Simulation summary

K2ThAu2Te4 [C2/m], (100) surface, 8.1 Å film / MS-B86bl / conduction band minimum below the vacuum level 3.54 eV
PtSn<sub>3</sub>S<sub>8</sub> [R-3m, No. 166], two-dimensional (2D) nanosheet, 2 layers / TM / conduction band minimum below the vacuum level 5.02 eV
Ag<sub>3</sub>AsS<sub>4</sub> [I-42m, No. 121], (100) face, 14.1 Å film / DFT-LDA / conduction band minimum below the vacuum level 5.03 eV
V<sub>2</sub>Cu<sub>2</sub>O<sub>7</sub> [Fdd2, No. 43], (010) face, 15.2 Å film / HSE (remark: not the ground state) / conduction band minimum below the vacuum level 5.22 eV
MgBaSi [Pnma, No. 62], (010) face, 7.1 Å film / HISS+SOC / conduction band minimum below the vacuum level 2.92 eV
CaO<sub>2</sub>, (001)-oriented film, about 14 Å thick, with Sr for the outermost Ca / r²SCAN / conduction band minimum below the vacuum level 0.71 eV
PbMgS<sub>2</sub> [C2/m, No. 12], (100) face, 22.5 Å film / HSE / conduction band minimum below the vacuum level 2.82 eV
Y<sub>2</sub>GeCl<sub>2</sub> [R-3m, No. 166], two-dimensional (2D) nanosheet, 2 layers / r²SCAN / conduction band minimum below the vacuum level 4.03 eV
ordered In<sub>0.6</sub>Al<sub>0.4</sub>As<sub>0.2</sub>Sb<sub>0.8</sub> [I-4m2, No. 119], (100) face, 6.7 Å film / r²SCAN / conduction band minimum below the vacuum level 4.61 eV
InZnAgTe<sub>3</sub> [Cm, No. 8], (010) face, 4.5 Å film / vdW-DF3-opt1 / conduction band minimum below the vacuum level 3.88 eV
IrSbP [P2<sub>1</sub>/c, No. 14], (010) face, 6.2 Å film / TPSS / conduction band minimum below the vacuum level 4.45 eV
Ca<sub>6</sub>S<sub>5</sub> [C2/m, No. 12], (010) face, 17.9 Å film / GGA-PBEsol / conduction band minimum below the vacuum level 2.73 eV